Simulation summary

With r2SCAN+U, we obtain for Mn1 O6 V3 in P1, no. 1 a bulk modulus B of 195 GPa.

With r2SCAN, we obtain for Nb8 Si1 in Cmcm, no. 63 a formation energy from the elements of -0.2 eV/atom.

Calculations on the (021) facet of alpha-PbO2-type manganese(II) fluoride with r2SCAN+U yield a surface energy γ of 0.6 J/m2.

Calculations on O2 Sc1 Sr1 in P2₁/m, no. 11 with r2SCAN yield a mass per unit volume of 3.42 g/cm3, a formation energy ΔEcp relative to the most competing phases of 60 meV/atom, a cohesive energy Ec of 6.01 eV/atom and a density of states at the Fermi level of 0.17 per eV per atom.

With r2SCAN+rVV10, we obtain for Ba3 Ir1 O5 in Pnnm, no. 58 a cell volume per atom of 16 Å3/atom.

With r2SCAN, we obtain for TiSi3 in Cmcm a cell volume per atom of 16 Å3/atom.

Calculations on CuNi4Se5 in C2/c with r2SCAN+rVV10 yield a cell volume per atom of 16 Å3/atom.

With r2SCAN, we obtain for Al2 B6 Fe21 in Fm-3m, no. 225 a formation energy from the elements of -0.2 eV/atom.